* short-circuited Ru(0001)/HfO2(111)/Ru(0001) capacitor with a polar Pca2_1 film, 6 cation planes thick, hcp Ru strained to fit the film, abrupt single-domain model, polarization counted from cubic fluorite, with 1/2 O removed for each outermost cation at its top interface, polarized away from the top interface: r²SCAN+rVV10 (remark: not checked against measurements) zero-field OOP polarization of the mid-film geometry (ref. cubic fluorite) 35.9 μC/cm², electric displacement field at the center of the film 37.1 μC/cm², perpendicular strain ε⊥ at the centre of the film, measured from bulk with the same in-plane lattice -0.1 %, average out-of-plane polar off-centering of cations relative to anions in the bulk 0.17 Å